First-principles data

Formula	Space group	System	Functional	Remark	Result
elemental tantalum	#229	randomly distributed F interstitials, concentration of 6.0 per 100 host sites	PBEsol	-	root-mean-square displacement of the atoms from their lattice sites 0.16 Å; largest principal strain against the perfect crystal at equal volume (in any cell, uncertain by up to 2 points) 0.5 %; mean number of Ta neighbors of an interstitial 5.2
Cl adsorbed on clean Au(111), coverage 6.9 nm⁻²	-	removal of one surface atom as Au(g), cell area 0.87 nm²	rev-vdW-DF2//r2SCAN+rVV10	not checked against measurements; a rebuilt layer, which a real surface needn't reach; an upper bound	removal energy (at the easiest site found, with any ligands taken from the surface) 3.47 eV
encounter complex of ReCl5 and (CH3)3CNH2 in the gas-phase protolysis yielding Re((CH3)3CNH)Cl4 and HCl	-	total spin 1	ωB97X-V	-	H-Cl distance (bond that the reaction forms) 2.63 Å; H-Cl Mayer bond order (bond that the reaction forms) 0.00
calcium difluoride	#225	platinum interstitial defect (Pt_i)	r2SCAN with HSE06 band edges	a lower state may be missing; a further charge may be stable	lowest stable charge -2 e
bare CaO(100)	-	reaction CaCl2(py)2* + 2 H* (on O) → Ca vacancy holding 2 H + CaCl2(py)2(g) (py = pyridine) at a top Ca atom (originally bonded to 5 O), 1.37 nm² cell	RPBE//r2SCAN+rVV10	not checked against measurements; a state may be metastable; crowded by its periodic images	desorption energy of the etch product 0.82 eV
splitting of Si(CH3)F2–OSiH3 (a cluster mimicking low-k organosilica) at the Si–O bond by OH⁻ under aqueous conditions	-	associative pathway, 3 additional explicit waters, etchant concentration 1 mol/L	ωB97M-V/C-PCM//B3LYP-D4	this method missed its lab check	Gibbs energy barrier at 25 °C (largest rise from the reactants or any minimum reached first) 46.3 kJ/mol; log10 of the Eyring rate per bond in s⁻¹ (25 °C, 1 mol/L of etchant) 4.7
PF(ads) on CoSi2(110) with Co/Si termination	-	-	r2SCAN+rVV10//rev-vdW-DF2	the same calculation in rev-vdW-DF2 missed its lab check	formation energy (against HF(g), PH3(g) and H2(g)) -1.11 eV
amorphous In-Ga-O with In:Ga = 1:1	-	O atom (bonded to 1 In and 2 Ga; 2.56 Å from the defect) at interstitial H (charge -1; as H on metal; nearest metals Ga at 1.8 Å, In at 2.1 Å, In at 2.3 Å, In at 3.0 Å and Ga at 3.3 Å)	HSE06 on r2SCAN geometries	such values missed their lab check; a learned potential made the glass; usually not the lowest form at this charge	quadrupole coupling C_Q of ¹⁷O 4.34 MHz
(2×1)-reconstructed Si0.5Ge0.5(100) surface with every dimer atom capped by a single H	-	recoil ejection of Si from the surface, kick along the outward normal to the Si atom, which has 3 Si-Ge and 1 Si-Si bonds to the surface and lies 2.69 Å below the highest atom, 1.22 nm² cell at 0 K, one trajectory after a recoil of 11.6 eV	r2SCAN molecular dynamics	-	magnetic moment within the Si's atomic spheres (at 56.05 fs) 0.01 μB; magnetic moment within the Si's atomic spheres (at 68.57 fs) 0.41 μB; magnetic moment within the Si's atomic spheres (at 81.77 fs) 0.44 μB; magnetic moment within the Si's atomic spheres (at 99.37 fs) 0.48 μB; magnetic moment within the Si's atomic spheres (at 119.17 fs) 0.51 μB; magnetic moment within the Si's atomic spheres (at 145.57 fs) 0.55 μB
h-boron nitride	-	aluminum–beryllium complex (Al_B–Be_B), at the measured lattice, charge +1, spin 1, about C1 symmetry, nucleus: N with 1 B at 1.42 Å, 1 Be at 1.58 Å and 1 Al at 1.79 Å, with the most spin	PBEsol on HSE06 geometries	-	isotropic ¹⁴N hyperfine coupling a 5.88 MHz; axial ¹⁴N hyperfine coupling b (A∥ = a + 2b) 13.5 MHz; quadrupole coupling eQVzz/h of ¹⁴N 3.76 MHz; net spin on the atom (in its Voronoi cell) 0.549 electrons
oxidative addition MoI4(g) + CH3OH(g) → MoH(CH3O)I4(g)	-	-	transition-state theory with Eckart tunneling on PW6B95-D3(BJ)//ωB97X-D3(BJ)	the same calculation in ωB97M-V missed its lab check on rates; spin-contaminated; needs a change of spin, so may be far slower; may be far slower at low pressure; a path in another spin may be far faster	log10 of the rate constant in cm³ molecule⁻¹ s⁻¹ (100 °C, singlet path, high-pressure limit) -38.9; log10 of the rate constant in cm³ molecule⁻¹ s⁻¹ (200 °C, singlet path, high-pressure limit) -33.5; log10 of the rate constant in cm³ molecule⁻¹ s⁻¹ (300 °C, singlet path, high-pressure limit) -30.0; log10 of the rate constant in cm³ molecule⁻¹ s⁻¹ (400 °C, singlet path, high-pressure limit) -27.5
antipolar orthorhombic (Pbca) HfO2 with Mg on 3.12% of the cation sites, compensating vacancies on 1.56% of the O sites and uncompensated vacancies on 1.56% of the O sites	-	stress-free, one quasi-random Hf31MgO62 cell	r2SCAN+rVV10	not checked against measurements	shortest edge of the pseudocubic cell 4.987 Å; middle edge of the pseudocubic cell 5.050 Å; longest edge of the pseudocubic cell 5.207 Å